Computed values

- NaFeO2 (sodium ferrite) (I-42d): r2SCAN+U misfit strain for the best simple symmetry-preserving match to Ni(001) 3.4 %
- MnCr2Cl6 (P42/mmc): r2SCAN+U misfit strain for the best simple symmetry-preserving match to Ni(001) 4.4 %